{"compound": "rhombohedral ordered MgSe0.5Te0.5", "space_group": "R-3m", "system": "(11-20) surface plane, 10.0-Å-thick slab", "method": "MS2", "calculated minimum direct energy gap [eV]": 0.848}
{"compound": "In2AlP3", "space_group": "Cmc21", "system": "(110) surface, 4.0 Å film", "method": "PBEsol", "calculated minimum direct energy gap [eV]": 2.269}
{"compound": "1T-HfS2", "system": "isolated sheet, N = 3 layers", "method": "MS2", "calculated minimum direct energy gap [eV]": 2.169}
{"compound": "orthorhombic Ge1 O4 Sr2", "space_group": "Fddd", "system": "(010) surface plane, 7.8-Å-thick slab", "method": "r²SCAN", "calculated minimum direct energy gap [eV]": 3.013}
{"compound": "tetragonal Ga1 Pt2 Sb1 Ti2", "space_group": "I-42d", "system": "(110) surface plane, 10.7-Å-thick slab", "method": "HSE12s", "calculated minimum direct energy gap [eV]": 0.244}
{"compound": "monoclinic Bi1 In1 Sb2 Te6", "space_group": "Pm", "system": "isolated sheet, 1-layer slab", "method": "rev-vdW-DF2", "calculated minimum direct energy gap [eV]": 0.791}
{"compound": "MgCdZn2Te4", "space_group": "P3m1", "system": "(11-20) surface, 8.8 Å film", "method": "HSE06", "calculated minimum direct energy gap [eV]": 2.865}
{"compound": "monoclinic ordered Mg0.5Hg0.5O", "space_group": "C2/c", "system": "(001) surface plane, 8.0-Å-thick slab", "method": "PBEsol", "calculated minimum direct energy gap [eV]": 2.396}
{"compound": "Al3PAs2", "space_group": "P63mc", "system": "(10-10) surface, 6.9 Å film", "method": "HSE06", "calculated minimum direct energy gap [eV]": 2.485}
{"compound": "tetragonal N2 O1 Zr2", "space_group": "I4/mmm", "system": "(100) surface plane, 10.0-Å-thick slab", "method": "HSE06", "calculated minimum direct energy gap [eV]": 3.565}
{"compound": "trigonal S1 Se2 Sr3", "space_group": "P-3m1", "system": "(11-20) surface plane, 8.7-Å-thick slab", "method": "HISS", "calculated minimum direct energy gap [eV]": 3.173}
{"compound": "orthorhombic Cd3 Se2 Te1", "space_group": "Fdd2", "system": "(010) surface plane, 6.6-Å-thick slab", "method": "HSE06", "calculated minimum direct energy gap [eV]": 2.319}